Formula; Space group; Case; Method; Remark; Result
gaseous MoCl4(NEt2)⁺; -; singlet, cation of: tetrachloro(diethylamido)molybdenum; PBE0-D3(BJ)//ωB97X-D3(BJ); the ion is at best metastable; singlet–triplet splitting ΔE_ST (triplet minus singlet, no ZPE) 0.44 eV
amorphous Si₃N₄ with 4.3 NH₂ and 4.3 NH per 100 Å² of surface; -; GeH4 adsorbed, 1.16 nm² cell; transition-state theory on ωB97M-V//r2SCAN+rVV10; "not checked against measurements; one patch of a glass that a learned potential made; the slab has a lower form"; "Arrhenius desorption activation energy of the intact molecule at 250 °C 0.28 eV; common logarithm of k_des in s⁻¹ for the molecularly adsorbed species leaving intact at 150 °C 11.2; common logarithm of k_des in s⁻¹ for the molecularly adsorbed species leaving intact at 250 °C 11.9; common logarithm of k_des in s⁻¹ for the molecularly adsorbed species leaving intact at 350 °C 12.3; common logarithm of k_des in s⁻¹ for the molecularly adsorbed species leaving intact at 450 °C 12.6"
the first transition state in the aqueous cleavage of the Si-O bond of Si(OH)F2-OSiH3 (a cluster model of SiO2) by F⁻; -; "6 further explicit waters, etchant at 1 mol/L, associative path; at this point: Si-F forms"; B3LYP-D4/C-PCM; -; "r(Si–O_leaving) 1.614 Å; magnitude of the unstable-mode frequency 111 1/cm; incipient Si–F bond length 2.352 Å; attack angle relative to the bond to the leaving group 81 deg"
bare Co(0001) vs. a-SiO₂ (4.1 OH/nm²); -; "initial uptake of MoCl5 after the inhibitor bis(dimethylamino)dimethylsilane (100 Pa; a full layer wherever it stays), precursor at 10 Pa"; transition-state theory on r2SCAN+rVV10 (no better than guessing on published processes); "this method missed its lab check on sticking probabilities; first steps on ideal surfaces, not a film's selectivity; one patch of a glass that a learned potential made; the slab has a lower form; this approach missed its lab check on selectivity"; log10 of the relative uptake rate on Co(0001) versus SiO₂ at 250 °C 6.8
a-InZnO (In:Zn = 1:3); -; O atom (bonded to 1 In and 3 Zn at 1.95 to 2.08 Å), defect-free, quenched sample 3; HSE06 on r2SCAN geometries; "such values missed their lab check; a learned potential made the glass"; nuclear quadrupole coupling constant C_Q of ¹⁷O 2.09 MHz
the gas-phase reaction InH2(hmds) → InH + SiMe3(NHSiMe3); -; hmds: bis(trimethylsilyl)amido; PBE0-D3(BJ); not checked against measurements; "enthalpy of activation at 298 K (one step) 178.0 kJ mol⁻¹; entropy of activation at 298 K and 1 bar (one step) 3 J/(mol K)"
the aqueous equilibrium [TaO(OH)4(H2O)]⁻ + C6H6O2 ⇌ [TaO(C6H4O2)(OH)2(H2O)]⁻ + 2 H2O; -; ligand, in any protonation state: catecholate; DLPNO-CCSD(T)/CBS//B3LYP-D4 plus ωB97M-V/SMD solvation with no outer waters; not checked against measurements, and ωB97M-V/SMD's mean absolute error on binding constants is 8.1 log units; log10 equilibrium constant (25 °C) 10.7
hexagonal La₂O₃; P3̄m1, No. 164; Zn(La) center, net spin 3 μB at charge +2 and 2 μB at charge +1; HSE06; "the same atoms are lower as another defect; the spin is unsure; the host itself traps this carrier about as well"; "transition level ε(+2/+1) measured from the VBM 0.53 eV; transition level ε(+2/+1) measured down from the CBM 4.71 eV"